DFT results

HSE06 run on hexagonal palladium indium telluride (Pd₂InTe) (space group #187) finished: volume = 20.5 Å³/atom
PET-OMat-S (machine-learned potential) run on monoclinic Rb₂Na₂AuBr₂Cl (space group #10) finished: volume = 35.5 Å³/atom
MACE-MPA-0 (machine-learned potential) run on cubic intermetallic ScOs₂ (space group #227) finished: volume = 16.9 Å³/atom
PBEsol run on NbIrCo2 (space group Amm2), -1% uniaxial strain along [010] finished: volume = 12.7 Å³/atom